Computed values

According to r2SCAN+rVV10 with HSE06 band edges, P21/m ZrSe3(001) on F-43m InSb(110) has a valence-band edge of ZrSe3 above that of InSb of -0.128 eV and a conduction-band edge of ZrSe3 above that of InSb of 0.730 eV.
At the r2SCAN+rVV10 with HSE06 band edges level, the hexagonal AlN (10-10)/cubic NaBr (100) interface shows a valence-band edge of AlN above that of NaBr of 1.17 eV and a conduction-band edge of AlN above that of NaBr of 1.48 eV.
According to r2SCAN+rVV10 with HSE06 band edges, F-43m ZnTe(110) on F-43m AlSb(110) has a valence-band edge of ZnTe above that of AlSb of -0.378 eV and a conduction-band edge of ZnTe above that of AlSb of 0.102 eV.
At the r2SCAN+rVV10 with HSE06 band edges level, the monoclinic ZrS3 (001)/cubic InP (110) interface shows a valence-band edge of ZrS3 above that of InP of -1.10 eV and a conduction-band edge of ZrS3 above that of InP of -0.514 eV.
At the r2SCAN+rVV10 with HSE06 band edges level, the cubic CaSe (100)/cubic BaZrO3 (100) interface shows a valence-band edge of CaSe above that of BaZrO3 of 2.29 eV and a conduction-band edge of CaSe above that of BaZrO3 of 0.457 eV.
According to r2SCAN+rVV10 with HSE06 band edges, F-43m BP(110) on I-42d CuInS2(110) has a valence-band edge of BP above that of CuInS2 of 0.275 eV and a conduction-band edge of BP above that of CuInS2 of 1.04 eV.
According to r2SCAN+rVV10 with HSE06 band edges, the trigonal Si3N4 (10-10)/tetragonal SrWO4 (001) interface has a valence-band edge of Si3N4 above that of SrWO4 of 2.85 eV and a conduction-band edge of Si3N4 above that of SrWO4 of 3.04 eV.
According to r2SCAN+rVV10 with HSE06 band edges, the cubic SrF2 (110)/rhombohedral BaTiO3 (11-20) interface has a valence-band edge of SrF2 above that of BaTiO3 of -3.01 eV and a conduction-band edge of SrF2 above that of BaTiO3 of 2.39 eV.